Calculations on monoclinic HfO2, space group P21/c, with Ti substituted on 6.25% of the cation sublattice (in-plane lattice fixed to the polar phase's (001) plane at -1% biaxial strain, most stable orientation of this phase, one Hf30Ti2O64 special quasirandom structure) with DFT (PBEsol) (remark: not checked against measurements) yield an energy relative to the polar orthorhombic Pca2_1 film of -56.5 meV per formula unit.
Calculations on monoclinic P21/c ZrO2 with 6.25% cation-site Al doping and 1.56% of O sites vacant for charge compensation (in-plane lattice fixed to the polar phase's (001) plane at -2% biaxial strain, most stable orientation of this phase, one Zr30Al2O63 special quasirandom structure) with DFT (PBEsol) (remark: not checked against measurements) yield an energy relative to the polar orthorhombic Pca2_1 film of -33.3 meV per formula unit.